DFT results

optB88-vdW//rev-vdW-DF2 gives the elementary step Al(CH3)2Cl* → Al(CH3)Cl* + CH3* on CoAl(110) with mixed Al/Co termination (remark: this method puts whole depositions too far uphill) a reaction energy (each species adsorbed separately) of -0.47 eV.
r²SCAN+rVV10//rev-vdW-DF2 predicts that the elementary step (CH3)2NNH2* → N(CH3)2* + NH2* on TiN(100) with mixed N/Ti termination (remark: not checked against measurements) has a reaction energy (each species adsorbed separately) of -1.60 eV.
RPBE//rev-vdW-DF2 predicts that the decomposition of surface-bound CH2CHCC to surface-bound CHCHCC and hydrogen adatom on Mo(111) (remark: not checked against measurements) has a reaction energy (each species adsorbed separately) of -0.24 eV.
rev-vdW-DF2 gives the conversion of adsorbed CNC(CH3)NC and adsorbed oxygen into adsorbed CNC(CH2)NC and adsorbed OH on Rh(111) (remark: not checked against measurements) a reaction energy (each species adsorbed separately) of 1.05 eV.